Simulation summary

rutile MgF2 (under 6 GPa) was studied in DFT (PBEsol), where its m_e* equals 0.53 mₑ.

antifluorite Be2C was studied in PBE0@PBE, where its calculated bandgap energy equals 2.5 eV.